compound & space group & system & functional & net magnetic moment μ [μB/atom] \\
\hline
CMn2 & C2/m & spins up-up-down-down & r²SCAN & 0.00 \\
Al1 Sn1 V6 & Pm$\bar{3}$, #200 & - & MS-PBEl & 0.32 \\